We ran HSE06 on r2SCAN geometries on an O atom (bonded to 3 Ga; 2.87 Å from the defect) at an O vacancy (charge +2; the missing O was bonded to 1 In, 1 Ga and 1 Zn; nearest metals Zn at 2.4 Å, In at 2.5 Å, Ga at 2.7 Å, Zn at 3.0 Å and In at 3.2 Å) in amorphous InGaZnO4 of low density (5.53 g/cm³) (remark: such values missed their lab check; a learned potential made the glass) and found that its C_Q (e²qQ/h) of ¹⁷O is -4.18 MHz.